We ran PBE+D3(BJ) on Mo1 Se1 Te3 W1 (Pm) (-1% (001) biaxial strain) and found that its density of states within about 0.4 eV of the Fermi level is 0.316 states/eV per atom, its energy relative to the unstrained cell is 1.940 meV/atom and its mean in-plane stress, positive in tension is -1.383 GPa.
We ran PBEsol on Al2 Nb1 Ni9 (P4/mmm) (remark: doubtful) and found that its density of states within about 0.4 eV of the Fermi level is 0.499 states/eV per atom.
When Ge1 Nb1 O8 Zr2 (Pmm2) is calculated with PBEsol, the density of states within about 0.4 eV of the Fermi level is 0.202 states/eV per atom.
When Co1 Ni1 Sb6 (C2/m) (-1% (001) biaxial strain) is calculated with PBE, the density of states within about 0.4 eV of the Fermi level is 0.402 states/eV per atom, the energy relative to the unstrained cell is 2.329 meV/atom and the mean in-plane stress, positive in tension is -1.544 GPa.
When Mo1 Re1 S2 Te2 (Pm) is calculated with r2SCAN+rVV10 (remark: doubtful: the average over energy may be far from the value at the Fermi level itself, and can even change the other way), the density of states within about 0.4 eV of the Fermi level is 0.195 states/eV per atom.
When C6 Nb1 Ta5 (P6̄) (pressure: 1.5 GPa) is calculated with rSCAN, the density of states within about 0.4 eV of the Fermi level is 0.440 states/eV per atom.
We ran PBE on Nb1 O4 V1 (I4₁md) (-4.5% axial strain in the [001] direction) and found that its density of states within about 0.4 eV of the Fermi level is 0.391 states/eV per atom, its spin polarisation near the Fermi level is 50.23 % and its largest spin moment on one atom is 1.450 μB.
We ran PBE on Mo1 Nb1 O8 V2 (Pmmm) and found that its density of states within about 0.4 eV of the Fermi level is 0.517 states/eV per atom, its spin polarisation near the Fermi level is 60.99 % and its largest spin moment on one atom is 1.569 μB.
We ran r2SCAN+rVV10 on Pt4Se7Te (Cm) (-2.4% biaxial strain in the (001) plane) and found that its density of states within about 0.4 eV of the Fermi level is 0.262 states/eV per atom.
We ran PBE on Ge10 Si1 Sn1 (Pm) and found that its density of states within about 0.4 eV of the Fermi level is 0.052 states/eV per atom.
When Co1 Sb2 Ti5 (I4/mcm) (+3% (100) biaxial strain) is calculated with PBE, the density of states within about 0.4 eV of the Fermi level is 1.331 states/eV per atom, the energy relative to the unstrained cell is 19.45 meV/atom and the mean in-plane stress, positive in tension is 5.552 GPa.
When Zr4GeSb7 (Pm) is calculated with LDA, the density of states within about 0.4 eV of the Fermi level is 0.313 states/eV per atom.